First-principles data

Compound & Symmetry & Theory & Remark & Result \\
\hline
MnC10O2N8H8 & P-1 & r²SCAN+rVV10 & - & elastic stiffness constant C45 -1.2 GPa; elastic stiffness constant C46 -0.2 GPa; elastic stiffness constant C56 -0.5 GPa \\
Ba-Zn compound BaZn & Cmcm & r²SCAN & - & elastic stiffness constant C44 6.9 GPa; elastic stiffness constant C55 0.4 GPa; elastic stiffness constant C66 11.2 GPa \\
lanthanum iron oxide La3Fe2O10 & C2/m & r²SCAN+U & - & elastic stiffness constant C44 44.1 GPa; elastic stiffness constant C55 79.4 GPa; elastic stiffness constant C66 50.1 GPa; elastic stiffness constant C15 -12.3 GPa; elastic stiffness constant C25 -2.1 GPa; elastic stiffness constant C35 20.2 GPa \\
lanthanum cobalt tin carbide La2Co2Sn2C & C2/m & r²SCAN & - & elastic stiffness constant C11 107 GPa; elastic stiffness constant C12 62.4 GPa; elastic stiffness constant C13 51.7 GPa; elastic stiffness constant C22 188 GPa; elastic stiffness constant C23 71.6 GPa; elastic stiffness constant C33 142 GPa \\
Mg-Cr-Sn compound MgCrSn4 & I4/mcm & r²SCAN & - & elastic stiffness constant C11 94.2 GPa; elastic stiffness constant C12 29.9 GPa; elastic stiffness constant C13 30.3 GPa; elastic stiffness constant C33 97.9 GPa; elastic stiffness constant C44 21.1 GPa; elastic stiffness constant C66 26.7 GPa \\
sodium chromium americium oxide NaCr2AmO8 & I-4m2 & r²SCAN & - & elastic stiffness constant C11 142 GPa; elastic stiffness constant C12 19.9 GPa; elastic stiffness constant C13 42.6 GPa; elastic stiffness constant C33 199 GPa; elastic stiffness constant C44 28.6 GPa; elastic stiffness constant C66 7.2 GPa \\
LiSr2NH2 & Pnma & r²SCAN & - & elastic stiffness constant C44 37.3 GPa; elastic stiffness constant C55 8.5 GPa; elastic stiffness constant C66 28.5 GPa \\
yttrium scandium sulfide Y4ScS7 & Cm & r²SCAN & - & elastic stiffness constant C11 134 GPa; elastic stiffness constant C12 53.9 GPa; elastic stiffness constant C13 60.7 GPa; elastic stiffness constant C22 165 GPa; elastic stiffness constant C23 46.8 GPa; elastic stiffness constant C33 135 GPa \\
NdC6N9 & Cmcm & r²SCAN & - & elastic stiffness constant C44 6.5 GPa; elastic stiffness constant C55 20.7 GPa; elastic stiffness constant C66 16.5 GPa \\
Co-Pt-Al compound CoPt6Al & P4/mmm & r²SCAN & - & elastic stiffness constant C11 334 GPa; elastic stiffness constant C12 203 GPa; elastic stiffness constant C13 201 GPa; elastic stiffness constant C33 336 GPa; elastic stiffness constant C44 110 GPa; elastic stiffness constant C66 110 GPa \\
dysprosium diselenide (DySe2) & P4/nmm & r²SCAN & - & elastic stiffness constant C11 140 GPa; elastic stiffness constant C12 72.3 GPa; elastic stiffness constant C13 43.8 GPa; elastic stiffness constant C33 159 GPa; elastic stiffness constant C44 40.3 GPa; elastic stiffness constant C66 31.1 GPa \\
Hf-Nb-Ga compound Hf2NbGa & P4/mmm & r²SCAN & - & elastic stiffness constant C11 156 GPa; elastic stiffness constant C12 129 GPa; elastic stiffness constant C13 98.1 GPa; elastic stiffness constant C33 164 GPa; elastic stiffness constant C44 72.7 GPa; elastic stiffness constant C66 63.3 GPa \\
titanium indium nitride Ti6In2N & I4/mmm & r²SCAN & - & elastic stiffness constant C11 219 GPa; elastic stiffness constant C12 65.5 GPa; elastic stiffness constant C13 115 GPa; elastic stiffness constant C33 175 GPa; elastic stiffness constant C44 101 GPa; elastic stiffness constant C66 60.0 GPa \\
Mg-Rh-Al compound MgRh2Al & P4/mmm & r²SCAN & - & elastic stiffness constant C11 299 GPa; elastic stiffness constant C12 106 GPa; elastic stiffness constant C13 101 GPa; elastic stiffness constant C33 258 GPa; elastic stiffness constant C44 100 GPa; elastic stiffness constant C66 96.5 GPa \\
type-I clathrate Na4Si23 & - & r²SCAN & - & elastic stiffness constant C11 143 GPa; elastic stiffness constant C12 54.2 GPa; elastic stiffness constant C44 55.5 GPa \\
Sr-Pd-Zn compound SrPdZn & P6_3/mmc & r²SCAN & - & elastic stiffness constant C11 98.2 GPa; elastic stiffness constant C12 61.7 GPa; elastic stiffness constant C13 36.2 GPa; elastic stiffness constant C33 56.7 GPa; elastic stiffness constant C44 25.2 GPa \\
orthorhombic zinc tin nitride & Pna2_1 & r²SCAN & - & elastic stiffness constant C11 259 GPa; elastic stiffness constant C12 112 GPa; elastic stiffness constant C13 89.7 GPa; elastic stiffness constant C22 247 GPa; elastic stiffness constant C23 87.4 GPa; elastic stiffness constant C33 276 GPa \\
C10H19Br2N3 & P2_1 & r²SCAN+rVV10 & - & elastic stiffness constant C44 9.0 GPa; elastic stiffness constant C55 4.5 GPa; elastic stiffness constant C66 4.2 GPa; elastic stiffness constant C15 1.6 GPa; elastic stiffness constant C25 -2.2 GPa; elastic stiffness constant C35 2.6 GPa \\
hafnium vanadium telluride HfVTe4 & P2/m & r²SCAN+rVV10 & - & elastic stiffness constant C11 79.0 GPa; elastic stiffness constant C12 19.5 GPa; elastic stiffness constant C13 20.1 GPa; elastic stiffness constant C22 86.1 GPa; elastic stiffness constant C23 17.7 GPa; elastic stiffness constant C33 36.8 GPa \\
calcium hafnium tantalum phosphide Ca2HfTaP4 & P2/m & r²SCAN & - & elastic stiffness constant C46 26.7 GPa \\
Ba4In2Te2Se5 & P4/mbm & r²SCAN+rVV10 & - & elastic stiffness constant C11 53.3 GPa; elastic stiffness constant C12 24.5 GPa; elastic stiffness constant C13 19.9 GPa; elastic stiffness constant C33 70.2 GPa; elastic stiffness constant C44 15.8 GPa; elastic stiffness constant C66 22.6 GPa \\
strontium indium phosphide SrIn2P2 & P6_3/mmc & r²SCAN+rVV10 & - & elastic stiffness constant C11 114 GPa; elastic stiffness constant C12 32.2 GPa; elastic stiffness constant C13 31.8 GPa; elastic stiffness constant C33 113 GPa; elastic stiffness constant C44 34.9 GPa \\
vanadium cobalt antimonide V4Co5Sb5 & I-4 & r²SCAN & - & elastic stiffness constant C11 251 GPa; elastic stiffness constant C12 101 GPa; elastic stiffness constant C13 100 GPa; elastic stiffness constant C33 262 GPa; elastic stiffness constant C44 72.5 GPa; elastic stiffness constant C66 71.6 GPa \\
calcium copper tantalum oxide Ca2CuTaO6 & P2_1/m & r²SCAN & - & elastic stiffness constant C46 4.9 GPa \\
Th-Pt-In compound ThPtIn & P-62m & r²SCAN & - & elastic stiffness constant C11 178 GPa; elastic stiffness constant C12 72.1 GPa; elastic stiffness constant C13 109 GPa; elastic stiffness constant C33 181 GPa; elastic stiffness constant C44 56.2 GPa \\
yttrium hafnium tantalum nitride Y2HfTaN4 & P2/m & r²SCAN & - & elastic stiffness constant C46 28.5 GPa \\
ordered Ba3Sb1.5As0.5 & P2_1/c & r²SCAN+rVV10 & - & elastic stiffness constant C44 10.1 GPa; elastic stiffness constant C55 4.5 GPa; elastic stiffness constant C66 12.9 GPa; elastic stiffness constant C15 -0.4 GPa; elastic stiffness constant C25 -1.5 GPa; elastic stiffness constant C35 1.0 GPa \\
yttrium indium sulfide YInS3 & Ama2 & r²SCAN+rVV10 & elastically unstable & elastic stiffness constant C44 -8.1 GPa; elastic stiffness constant C55 23.1 GPa; elastic stiffness constant C66 15.6 GPa \\
lanthanum nickel ruthenium germanide La2Ni3RuGe4 & P-4m2 & r²SCAN & - & elastic stiffness constant C11 217 GPa; elastic stiffness constant C12 72.1 GPa; elastic stiffness constant C13 95.8 GPa; elastic stiffness constant C33 182 GPa; elastic stiffness constant C44 81.5 GPa; elastic stiffness constant C66 60.4 GPa \\
Hf2TeS6 & C2/m & r²SCAN+rVV10 & - & elastic stiffness constant C11 47.7 GPa; elastic stiffness constant C12 18.9 GPa; elastic stiffness constant C13 40.5 GPa; elastic stiffness constant C22 133 GPa; elastic stiffness constant C23 18.0 GPa; elastic stiffness constant C33 61.6 GPa \\
barium lutetium copper oxide Ba2LuCu3O6 & P4/mmm & r²SCAN & - & elastic stiffness constant C11 244 GPa; elastic stiffness constant C12 116 GPa; elastic stiffness constant C13 53.4 GPa; elastic stiffness constant C33 119 GPa; elastic stiffness constant C44 26.8 GPa; elastic stiffness constant C66 89.5 GPa \\
Ba2P7Cl & P2_1/m & r²SCAN+rVV10 & - & elastic stiffness constant C46 -6.4 GPa \\